Simulation summary

Within r2SCAN+D4, an isolated sheet of monoclinic Bi5SbSe3Te6 (Cm) (2-layer-thick film) (remark: doubtful) is found to have a VBM depth below vacuum of 5.47 eV. A (010)-oriented surface of monoclinic Mg5CaSe6 (C2/m) (film thickness 17.6 Å) was studied in HISS+SOC, where its VBM depth below vacuum equals 5.86 eV. A (001)-oriented surface of monoclinic V2CaO6 (C2/c) (film thickness 11.1 Å) was studied in HISS, where its VBM depth below vacuum equals 8.68 eV. Within TM, an isolated sheet of trigonal HfLi2Br6 (P-31m) (2-layer-thick film) is found to have a VBM depth below vacuum of 7.35 eV. A sheet of SnPt2Se6 was studied in HSE06 hybrid DFT, where its VBM depth below vacuum equals 6.31 eV. A (11-20)-oriented surface of rhombohedral Zn4MgS4Te (R3m) (film thickness 3.9 Å) was studied in DFT (PBEsol), where its VBM depth below vacuum equals 5.98 eV. A (10-10)-oriented surface of trigonal UCs2I6 (P-3m1) (film thickness 7.1 Å) was studied in r2SCAN meta-GGA, where its VBM depth below vacuum equals 5.08 eV. A (110)-oriented surface of cubic SnRhZrLi (F-43m) (film thickness 9.0 Å) was studied in r2SCAN+rVV10, where its VBM depth below vacuum equals 3.22 eV. Within HSE06 hybrid DFT, a (100)-oriented surface of tetragonal TiSr2O3F2 (P4/nmm) (film thickness 9.4 Å) is found to have a VBM depth below vacuum of 6.25 eV. A (100)-oriented surface of orthorhombic AlIn4PSb4 (Imm2) (film thickness 6.7 Å) was studied in DFT (PBEsol), where its VBM depth below vacuum equals 4.83 eV. A (110)-oriented surface of orthorhombic In3As2Sb (Cmc21) (film thickness 8.6 Å) was studied in r2SCAN meta-GGA, where its VBM depth below vacuum equals 5.17 eV. Within r2SCAN+D3(BJ)-ATM, a (11-20)-oriented surface of rhombohedral ScYCS (R3m) (film thickness 7.1 Å) is found to have a VBM depth below vacuum of 3.53 eV. A (001)-oriented surface of monoclinic MoRb2O2S2 (C2/c) (film thickness 4.2 Å) was studied in DFT-LDA, where its VBM depth below vacuum equals 5.64 eV. A (100)-oriented surface of orthorhombic AlGaAsSb (Pmm2) (film thickness 10.5 Å) was studied in r2SCAN+D3(BJ)-ATM, where its VBM depth below vacuum equals 4.88 eV. A (100)-oriented surface of tetragonal BaSe2S (P-421m) (film thickness 14.1 Å) was studied in HSE03, where its VBM depth below vacuum equals 5.48 eV. A (11-20)-oriented surface of rhombohedral ZrSnBr6 (R-3) (film thickness 17.1 Å) was studied in DFT-LDA, where its VBM depth below vacuum equals 6.79 eV. Within HSE06 hybrid DFT, the Sb(Te)^× defect (6-fold site) in a sheet of Bi2Sb2Se3Te3 (periodic cell with 20 atoms) is found to have a VBM depth below vacuum of 5.44 eV. An isolated sheet of monoclinic Hf2S3Te (Pm) (1-layer-thick film) was studied in rVV10 (remark: doubtful), where its VBM depth below vacuum equals 5.06 eV. Within HSE06 hybrid DFT, a (100)-oriented surface of tetragonal MgBaO2 (P4/nmm) (film thickness 5.9 Å) is found to have a VBM depth below vacuum of 4.76 eV. An isolated sheet of rhombohedral Hf3S2SeTe3 (R3) (2-layer-thick film) was studied in HSE06+D3(BJ) (remark: doubtful: this k-mesh is coarse for a metal), where its VBM depth below vacuum equals 5.00 eV. Within r2SCAN meta-GGA, the (11-20) surface of CdHg3S2Te2 (R3m) (8.7 Å film) is found to have a VBM depth below vacuum of 5.51 eV. The Sb(P) defect (site 2 of 5) in a sheet of AsP5 (sublattice concentration 1/25) was studied in TASK (remark: doubtful), where its VBM depth below vacuum equals 5.15 eV. A (11-20)-oriented surface of trigonal InScN2 (P3m1) (film thickness 8.9 Å) was studied in N12, where its VBM depth below vacuum equals 4.20 eV. An isolated sheet of HfS2 was studied in HSE06 hybrid DFT, where its VBM depth below vacuum equals 7.06 eV. Within MS-B86bl, a (010)-oriented surface of monoclinic Cu2ThBa2Se5 (C2/m) (film thickness 8.4 Å) is found to have a VBM depth below vacuum of 4.06 eV. Within optB86b-vdW, a thin (100)-oriented layer of SrO2 (~10 Å thick, outermost O replaced by S) is found to have a VBM depth below vacuum of 5.30 eV. Within HSE06 hybrid DFT, a (001)-oriented surface of monoclinic Li4SeO5 (C2/c) (film thickness 7.8 Å) is found to have a VBM depth below vacuum of 6.60 eV. A (11-20)-oriented surface of rhombohedral HgGe2S2 (R-3m) (film thickness 5.4 Å) was studied in r2SCAN meta-GGA, where its VBM depth below vacuum equals 5.31 eV. Within r2SCAN+D3(BJ), an isolated sheet of orthorhombic Ga2SeS (Imm2) (1-layer-thick film) is found to have a VBM depth below vacuum of 6.23 eV. Within rVV10, an isolated sheet of orthorhombic SnS (Cmc21) (3-layer-thick film) is found to have a VBM depth below vacuum of 4.69 eV. As measured, SnS (Pnma) has an ionisation energy of 4.71 eV (single crystal, 300 K, XPS). Within mBEEF, a (110)-oriented surface of cubic SrBa2SeO6 (Fm-3m) (film thickness 5.9 Å) is found to have a VBM depth below vacuum of 4.45 eV. Within r2SCAN meta-GGA, a (010)-oriented surface of monoclinic ZnHg2Cd2S5 (Cm) (film thickness 8.1 Å) is found to have a VBM depth below vacuum of 6.08 eV.